Computed values

crystal  system  method  remark  binding energy with respect to atomic H (positive = exothermic binding) at EF = EV of amorphous InGaZnO4 [eV]  dissociation energy for release of a free H atom, EF at midgap of a-InGaZnO4 [eV]  detachment energy of hydrogen as a free atom when the Fermi level lies at the conduction band edge of amorphous InGaZnO4 [eV]
Sn substituting for Ga together with added H near the amorphous SiO2/amorphous InGaZnO4 interface (structural model 2)  6.3 angstroms inside the InGaZnO4 (amorphous) from interface 1  DFT-HSE06  one site in one model; not checked against measurements  5.76  4.44  3.13